Calculated properties

Calculations on CuGeO₄Sn₂ [Cm] with rev-vdW-DF2 yield a ΔHf of -1.03 eV per atom. Calculations on GaN₂Sc [P3m1] with BLYP (remark: doubtful: it includes the strain energy of another functional's geometry) yield a ΔHf of -1.22 eV per atom. With PBE, we obtain for 2H-zinc sulphide (wurtzite-type initial configuration) a ΔHf of -0.80 eV per atom. Measurements on ZnS (sphalerite, F-43m) find a formation enthalpy of -202.9 kJ/mol (298 K). Calculations on LuYTa2O8 [P2] with PBEsol yield a ΔHf of -3.39 eV per atom. Calculations on Ni3Sn2Sb2 [C2/m] with r2SCAN yield a ΔHf of -0.15 eV per atom. Calculations on AlNi₆Pd₆V₃ [P-6m2] with PBE yield a ΔHf of -0.25 eV per atom. With PBE, we obtain for an isolated sheet of SSeTa a ΔHf of -0.93 eV per atom. With PET-OMAD-S+D3(BJ) (machine-learned potential), we obtain for BiSbTe3 [R3m] a ΔHf of -0.17 eV per atom. Calculations on MgGeN2 [R-3m] with revPBE+D3(BJ) (remark: doubtful: it includes the strain energy of another functional's geometry) yield a ΔHf of -0.52 eV per atom. With PBE, we obtain for AlAs₂Ga₂P [Pm] a ΔHf of -0.42 eV per atom. Calculations on BaNb₃O₉Sr₂ [P4/mmm] with PBEsol yield a ΔHf of -2.99 eV per atom. Calculations on AgAuHg₂ [Fm-3m] with PBE yield a ΔHf of 0.09 eV per atom.